Calculated properties

Ag₅Y (#123) / LDA / density of states within about 0.2 eV of the Fermi level 0.395 states/eV per atom
CaPdP (P63/mmc) / MS-B86bl / density of states within about 0.2 eV of the Fermi level 0.550 states/eV per atom
Ga₂AlPAs₂ (#119), at 1 GPa / r2SCAN / volume 21.7 Å³ per atom
TlInCl2F4 (C2/m) / PET-MAD-S 1.6 (machine-learned potential) / shear modulus (Hill average) 17.14 GPa / Young's modulus (Hill average) 43.77 GPa / Poisson's ratio (Hill average) 0.277 / longitudinal speed of sound in a polycrystal 3.196 km/s / transverse speed of sound in a polycrystal 1.776 km/s / elastic Debye temperature 225.5 K
La₂Pt₂Al (#71) / PBEsol (remark: without LO-TO splitting) / highest zone-center phonon frequency 291 cm⁻¹
BaTaO3 (Pm-3m) / rMS-RPBEl / density of states within about 0.4 eV of the Fermi level 0.238 states/eV per atom
Ni2AuGa (P4/mmm) / HSE06 / elastic constant C13 151.1 GPa / elastic constant C33 238.2 GPa / elastic constant C44 106.4 GPa / Poisson's ratio (Hill average) 0.314 / longitudinal speed of sound in a polycrystal 4.747 km/s / transverse speed of sound in a polycrystal 2.471 km/s
BaCaAuAg (F-43m) / HISS / lowest optical phonon at the zone centre (negative if imaginary) 38.20 cm⁻¹
Mn₄AlIn₃ (#139) / r2SCAN / density of states within about 0.4 eV of the Fermi level 0.585 states/eV per atom / spin polarisation near the Fermi level -47.20 % / highest zone-centre vibration of the computed cell 253.3 cm⁻¹ / largest spin moment on one atom 3.809 μB / energy of mixing from MnAl and MnIn in the P4/mmm structure 51.63 meV/atom
Sr2CrNbO6 (C2/m) / WC (remark: not the ground state; doubtful: it includes the strain energy of another functional's geometry) / formation energy -2.95 eV per atom
VPt₂Ni₂ (#12) / SevenNet-0 (machine-learned potential) (remark: doubtful: it relaxed to a cell whose proportions differ from the given one's by over 8%) / formation energy -0.37 eV per atom
Hf₃TiRh₂ (#99) / r2SCAN+SOC / density of states within about 0.2 eV of the Fermi level 0.647 states/eV per atom